Calculated properties

| Crystal | System | Functional | Interatomic distance between the newly bonded O and H atoms in the product [Å] |
|---|---|---|---|
| hydroxylated (101) face of α-cristobalite (SiO2) bearing 4.9 Q³ silanols per nm² | etch step (*O)SiF3 + HF(g) + NH3(g) → *OH + NH3(g) + SiF4(g) (HF breaking the last Si-O back bond, with NH3 as the proton's relay), 1.63 nm² cell | r2SCAN+rVV10 | 0.96 |